DFT results

| Formula | System | Method | Remark | Result |
|---|---|---|---|---|
| Au atom occupying an Ru site in amorphous Ru72B28 | unweighted average over sites | RPBE on r2SCAN geometries | not checked against measurements; a learned potential made the glass; some hops differ from the host atom's; sites were chosen for an easy hop of the host's atom | binding energy with an adjacent ruthenium vacancy, positive when binding is favorable 0.40 eV |
| Si atom occupying an Ru site in amorphous Ru50Zr50 | unweighted average over sites | PBEsol on r2SCAN geometries | not checked against measurements; a learned potential made the glass; sites were chosen for an easy hop of the host's atom | binding energy with an adjacent ruthenium vacancy, positive when binding is favorable -0.04 eV; jump barrier into an adjacent ruthenium vacancy 1.42 eV |